Computed values

When the gas-phase reaction Fe(C2Me2)(CO)4 → Fe(C2Me2)(CO)3 + CO (C2Me2: 2-butyne) is calculated with a collision-limit estimate on ωB97M-V//PBE0-D3(BJ) (remark: not checked against measurements), the log10(k∞,max/s⁻¹) at 200 °C is 11.3 and the log10(k∞,max/s⁻¹) at 300 °C is 12.5.
We ran a collision-limit estimate on ωB97M(2)//PBE0-D3(BJ) on the gas-phase reaction Ga(SiH3)Cl2 → Ga(SiH3)Cl + Cl (remark: not checked against measurements) and found that its log10(k∞,max/s⁻¹) at 200 °C is -29.6, its log10(k∞,max/s⁻¹) at 300 °C is -21.5 and its log10(k∞,max/s⁻¹) at 400 °C is -15.9.
We ran a collision-limit estimate on ωB97M(2)//PBE0-D3(BJ) on the gas-phase reaction AlCl2(OiPr) → AlCl(OiPr) + Cl (remark: not checked against measurements) and found that its log10(k∞,max/s⁻¹) at 200 °C is -36.6, its log10(k∞,max/s⁻¹) at 300 °C is -27.2 and its log10(k∞,max/s⁻¹) at 400 °C is -20.7.
We ran a collision-limit estimate on ωB97M-V//PBE0-D3(BJ) on the gas-phase reaction BMe2(NEt2) → BMe(NEt2) + Me (remark: not checked against measurements) and found that its log10(k∞,max/s⁻¹) at 200 °C is -29.2, its log10(k∞,max/s⁻¹) at 300 °C is -20.8 and its log10(k∞,max/s⁻¹) at 400 °C is -14.9.